{"formula": "AgInGeSe4", "sg": "I-4, #82", "xc": "r²SCAN+rVV10", "√⟨u²⟩ per Cartesian component for Ag at 0 K [Å]": 0.052, "√⟨u²⟩ per Cartesian component for In at 0 K [Å]": 0.043, "√⟨u²⟩ per Cartesian component for Ge at 0 K [Å]": 0.042, "√⟨u²⟩ per Cartesian component for Se at 0 K [Å]": 0.045}
{"formula": "βI-lithium cobalt orthosilicate", "xc": "r²SCAN+U", "average second-order on-site IFC of Li atoms [N/m]": 77, "average second-order on-site IFC of Co atoms [N/m]": 212, "average second-order on-site IFC of Si atoms [N/m]": 721, "average second-order on-site IFC of O atoms [N/m]": 287}
{"formula": "Co3(C2O4)(SeO3)2", "sg": "C2/m, #12", "xc": "r²SCAN+U", "Co a-axis RMS displacement at 298 K [Å]": 0.086, "RMS atomic displacement (Co, b axis, 298 K) [Å]": 0.090, "root mean square atomic displacement (Co, ∥ c, 298 K) [Å]": 0.101, "C a-axis RMS displacement at 298 K [Å]": 0.085, "RMS atomic displacement (C, b axis, 298 K) [Å]": 0.108, "root mean square atomic displacement (C, ∥ c, 298 K) [Å]": 0.085}
{"formula": "BaB4Se7", "sg": "Pmn2_1, #31", "xc": "r2SCAN meta-GGA", "Ba a-axis RMS displacement at 298 K [Å]": 0.115, "RMS atomic displacement (Ba, b axis, 298 K) [Å]": 0.109, "root mean square atomic displacement (Ba, ∥ c, 298 K) [Å]": 0.112, "B a-axis RMS displacement at 298 K [Å]": 0.084, "RMS atomic displacement (B, b axis, 298 K) [Å]": 0.084, "root mean square atomic displacement (B, ∥ c, 298 K) [Å]": 0.085}
{"formula": "K2NiF4-type Ba2ZrO4", "xc": "r2SCAN meta-GGA", "hole Fröhlich coupling constant": 4.6, "electron Fröhlich coupling constant": 2.8}
{"formula": "CuAu-ordered GaAlAs2", "case": "As 3d5/2 core level", "xc": "HSE06 hybrid DFT", "binding energy with respect to the top of the valence band [eV]": 39.77}
{"formula": "BiInO2", "sg": "P63/mmc", "xc": "r2SCAN meta-GGA", "remark": "has imaginary modes; without LO-TO splitting", "highest optical phonon frequency at Γ [cm^-1]": 531}
{"formula": "CuInZrSeS2", "sg": "Cmcm, #63", "xc": "r²SCAN + spin-orbit coupling", "remark": "The undoped crystal's own electrons and holes change the coefficient by 10 μV/K or more up to 10¹⁸ per cm³ at 600 K and up to 10¹⁹ at 900 K, and the second set's often at heavier doping and lower temperature too. Those values hang on the gap, and on giving electrons and holes the same relaxation time. r2SCAN usually makes a gap too narrow. HSE06 gives these bands a gap of 1.06 eV", "σcc/τ at zero doping and T = 300 K [×10¹⁸ per Ω m s]": 1.3e-05, "σcc/τ at zero doping and T = 600 K [×10¹⁸ per Ω m s]": 0.019, "σcc/τ at zero doping and T = 900 K [×10¹⁸ per Ω m s]": 0.26}
{"formula": "hcp scandium", "sg": "P6_3/mmc, #194", "xc": "r2SCAN meta-GGA", "S11 + S12 at 0 K [1/TPa]": 7.22, "S13 at 0 K [1/TPa]": -1.40, "S33 at 0 K [1/TPa]": 8.97}
{"formula": "EuCuSb", "sg": "P6_3/mmc, #194", "xc": "r2SCAN meta-GGA", "root mean square atomic displacement (Eu, ∥ c, 298 K) [Å]": 0.096, "298 K rms displacement ⟨u_⊥c²⟩^(1/2) of europium atoms [Å]": 0.099, "root mean square atomic displacement (Cu, ∥ c, 298 K) [Å]": 0.146, "298 K rms displacement ⟨u_⊥c²⟩^(1/2) of copper atoms [Å]": 0.093, "root mean square atomic displacement (Sb, ∥ c, 298 K) [Å]": 0.109, "298 K rms displacement ⟨u_⊥c²⟩^(1/2) of antimony atoms [Å]": 0.080}
{"formula": "NaSr3PdO6", "sg": "R-3c, #167", "xc": "r2SCAN meta-GGA", "√⟨u²⟩ per Cartesian component for Na at 0 K [Å]": 0.060, "√⟨u²⟩ per Cartesian component for Sr at 0 K [Å]": 0.039, "√⟨u²⟩ per Cartesian component for Pd at 0 K [Å]": 0.030, "√⟨u²⟩ per Cartesian component for O at 0 K [Å]": 0.058}
{"formula": "melilite-type Ba2ZnGe2O7", "case": "at 300 K", "xc": "r2SCAN meta-GGA", "phonon frequency below which 50% of the heat is carried [cm^-1]": 38, "phonon frequency below which 90% of the heat is carried [cm^-1]": 190}
{"formula": "Ga4AsP3", "sg": "P-43m, #215", "xc": "HSE06 hybrid DFT", "electronic dielectric constant": 9.32, "refractive index": 3.05, "birefringence Δn": 0.000, "sub-bandgap reflectance": 0.257, "αe [Å³ per formula unit]": 29.3}
{"formula": "ilmenite-type TiSnO3", "sg": "R-3", "case": "holes", "xc": "HSE06 + spin-orbit coupling", "thermoelectric power (TEP) at 900 K with doping of 1e+18 per cubic centimetre [uV/K]": 532, "thermoelectric power (TEP) at 900 K with doping of 1e+19 per cubic centimetre [uV/K]": 336, "thermoelectric power (TEP) at 900 K with doping of 1e+20 per cubic centimetre [uV/K]": 155}
{"formula": "BaCoF4", "sg": "Cc, #9", "xc": "r²SCAN+U", "total magnetic moment per atom [μB per atom]": 0.0}
{"formula": "Al2Te2Se", "sg": "Imm2", "case": "at 300 K", "xc": "r²SCAN+rVV10", "κ_lat [W m⁻¹ K⁻¹]": 6.8, "isotopically pure lattice thermal conductivity [W m⁻¹ K⁻¹]": 7.0, "lattice thermal conductivity at a grain size of 100 nm [W m⁻¹ K⁻¹]": 4.2, "lattice thermal diffusivity αL [mm²/s]": 5.3, "CV [MJ/(m³ K)]": 1.27, "heat-capacity-weighted phonon–phonon linewidth in per cent of frequency": 0.82}
{"formula": "KZn4SbO7", "sg": "P6_3mc, #186", "xc": "r2SCAN meta-GGA", "√⟨u²⟩ per Cartesian component for K at 0 K [Å]": 0.063, "√⟨u²⟩ per Cartesian component for Zn at 0 K [Å]": 0.042, "√⟨u²⟩ per Cartesian component for Sb at 0 K [Å]": 0.029, "√⟨u²⟩ per Cartesian component for O at 0 K [Å]": 0.058}
{"formula": "SrCa2Se3", "sg": "P-3m1", "xc": "r²SCAN+rVV10", "average Sr vibrational frequency ωav [cm^-1]": 124, "average Ca vibrational frequency ωav [cm^-1]": 175, "average Se vibrational frequency ωav [cm^-1]": 128}
{"formula": "ThSe3 (thorium triselenide)", "sg": "P2_1/m, #11", "xc": "r²SCAN + spin-orbit coupling", "remark": "The undoped crystal's own electrons and holes change the coefficient by 10 μV/K or more up to 10¹⁸ per cm³ at 900 K, and the second set's often at heavier doping and lower temperature too. Those values hang on the gap, and on giving electrons and holes the same relaxation time. r2SCAN usually makes a gap too narrow. HSE06 gives these bands a gap of 2.04 eV", "intrinsic conductivity per unit relaxation time (σ/τ) along the best-conducting principal axis at T = 900 K [×10¹⁸ per Ω m s]": 0.0094, "relaxation-time-normalized conductivity at 900 K (undoped, second-highest principal value) [×10¹⁸ per Ω m s]": 0.00078, "undoped conductivity-to-relaxation-time ratio in the third most conductive principal direction at 900 K [×10¹⁸ per Ω m s]": 0.00017}
{"formula": "Sr2TeS", "sg": "R-3m, #166", "case": "holes", "xc": "r²SCAN + spin-orbit coupling", "maximum power factor per unit relaxation time (PF/τ) for Seebeck magnitudes ≥ 100 μV/K at 900 K [×10¹⁰ W/(m K² s)]": 18}
{"formula": "ZnTeO3 (zinc tellurite)", "sg": "Pbca, #61", "xc": "r2SCAN meta-GGA", "√⟨u²⟩ per Cartesian component for Zn at 298 K [Å]": 0.100, "√⟨u²⟩ per Cartesian component for Te at 298 K [Å]": 0.088, "√⟨u²⟩ per Cartesian component for O at 298 K [Å]": 0.111}
{"formula": "CaLu2O4", "sg": "Fd-3m, #227", "case": "at 600 K", "xc": "r2SCAN meta-GGA", "third-order force as a percentage of the second-order force for classical thermal displacements": 22, "percent 4-phonon contribution to τ⁻¹ of heat-carrying phonons": 7, "100 × κC/(κP + κC)": 8}
{"formula": "ZrTi2N4", "sg": "Cmcm, #63", "case": "electrons", "xc": "HSE06 + spin-orbit coupling", "thermoelectric power (TEP) at 300 K with doping of 1e+18 per cubic centimetre [uV/K]": -4, "thermoelectric power (TEP) at 300 K with doping of 1e+19 per cubic centimetre [uV/K]": -5, "thermoelectric power (TEP) at 300 K with doping of 1e+20 per cubic centimetre [uV/K]": -19, "thermoelectric power (TEP) at 300 K with doping of 1e+21 per cubic centimetre [uV/K]": -16}
{"formula": "Ba3SrGe2", "sg": "Ibam, #72", "xc": "HSE06 + spin-orbit coupling", "Seebeck tensor component Saa at 300 K without doping [uV/K]": -216, "Seebeck tensor component Saa at 600 K without doping [uV/K]": -100, "Seebeck tensor component Saa at 900 K without doping [uV/K]": -42, "undoped thermopower at 300 K with ∇T along b [uV/K]": 22, "undoped thermopower at 600 K with ∇T along b [uV/K]": 56, "undoped thermopower at 900 K with ∇T along b [uV/K]": 10}
{"formula": "Ca4Ni3C5", "sg": "C2/m", "case": "holes", "xc": "r²SCAN + spin-orbit coupling", "remark": "The undoped crystal's own electrons and holes change the coefficient by 10 μV/K or more up to 10²¹ per cm³ at 300 K, up to 10²¹ at 600 K and up to 10²¹ at 900 K, and the second set's often at heavier doping and lower temperature too. Those values, of which some even have their sign reversed, hang on the overlap, and on giving electrons and holes the same relaxation time. r2SCAN can close a real gap. HSE06 gives these bands no gap", "thermoelectric power (TEP) at 900 K with doping of 1e+18 per cubic centimetre [uV/K]": -22, "thermoelectric power (TEP) at 900 K with doping of 1e+19 per cubic centimetre [uV/K]": -22, "thermoelectric power (TEP) at 900 K with doping of 1e+20 per cubic centimetre [uV/K]": -22, "thermoelectric power (TEP) at 900 K with doping of 1e+21 per cubic centimetre [uV/K]": -20}
{"formula": "InSiTe", "sg": "R-3m, #166", "case": "holes", "xc": "r²SCAN + spin-orbit coupling", "remark": "The undoped crystal's own electrons and holes change the coefficient by 10 μV/K or more up to 10¹⁸ per cm³ at 600 K and up to 10¹⁹ at 900 K, and the second set's often at heavier doping and lower temperature too. Those values, of which some even have their sign reversed, hang on the gap, and on giving electrons and holes the same relaxation time. r2SCAN usually makes a gap too narrow. HSE06 gives these bands a gap of 0.78 eV", "thermoelectric power (TEP) at 600 K with doping of 1e+18 per cubic centimetre [uV/K]": 421, "thermoelectric power (TEP) at 600 K with doping of 1e+19 per cubic centimetre [uV/K]": 278, "thermoelectric power (TEP) at 600 K with doping of 1e+20 per cubic centimetre [uV/K]": 114}
{"formula": "La3MoO7", "sg": "Cmcm, #63", "xc": "r²SCAN+U and HSE06", "remark": "has imaginary modes", "electronic dielectric constant": 4.61, "refractive index": 2.15, "birefringence Δn": 0.017, "sub-bandgap reflectance": 0.133, "αe [Å³ per formula unit]": 21.6, "highest longitudinal-optic (LO) polar mode frequency [cm^-1]": 679}
{"formula": "Na2Zn2Si2O7", "sg": "Ama2, #40", "case": "holes", "xc": "HSE06 + spin-orbit coupling", "thermoelectric power (TEP) at 600 K with doping of 1e+18 per cubic centimetre [uV/K]": 806, "thermoelectric power (TEP) at 600 K with doping of 1e+19 per cubic centimetre [uV/K]": 608, "thermoelectric power (TEP) at 600 K with doping of 1e+20 per cubic centimetre [uV/K]": 410, "thermoelectric power (TEP) at 600 K with doping of 1e+21 per cubic centimetre [uV/K]": 211}
{"formula": "Mg2Rh5GeB2", "sg": "P4/mbm, #127", "xc": "r²SCAN + spin-orbit coupling", "remark": "The undoped crystal's own electrons and holes change the coefficient by 10 μV/K or more up to 10²⁰ per cm³ at 300 K, up to 10²⁰ at 600 K and up to 10²¹ at 900 K, and the second set's often at heavier doping and lower temperature too. Those values hang on the overlap, and on giving electrons and holes the same relaxation time. r2SCAN can close a real gap", "equilibrium electron-hole pair density of the undoped crystal at 300 K [cm⁻³]": 3.9e+21, "equilibrium electron-hole pair density of the undoped crystal at 600 K [cm⁻³]": 3.9e+21, "equilibrium electron-hole pair density of the undoped crystal at 900 K [cm⁻³]": 4e+21}
{"formula": "GaPSe3S", "sg": "P1, #1", "case": "at 600 K", "xc": "r²SCAN+rVV10", "wavenumber below which modes carry 50% of the heat in a polycrystal with 100 nm grains [cm^-1]": 44, "wavenumber below which modes carry 90% of the heat in a polycrystal with 100 nm grains [cm^-1]": 99}
{"formula": "Sr2AgCuO4", "sg": "P4/mmm, #123", "case": "at 300 K", "xc": "r2SCAN meta-GGA", "wavenumber below which modes carry 50% of the heat in a polycrystal with 100 nm grains [cm^-1]": 104, "wavenumber below which modes carry 90% of the heat in a polycrystal with 100 nm grains [cm^-1]": 274}
{"formula": "Ag2Ga2SeS3", "sg": "C2, #5", "xc": "r2SCAN meta-GGA", "remark": "signs depend on the cell's orientation", "piezoelectric matrix element d14 (strain-charge form) [pC/N]": -5.3, "piezoelectric matrix element d16 (strain-charge form) [pC/N]": -9.7, "piezoelectric matrix element d21 (strain-charge form) [pC/N]": -5.1, "piezoelectric matrix element d22 (strain-charge form) [pC/N]": -1.2, "piezoelectric matrix element d23 (strain-charge form) [pC/N]": 6.2, "piezoelectric matrix element d25 (strain-charge form) [pC/N]": 4.4}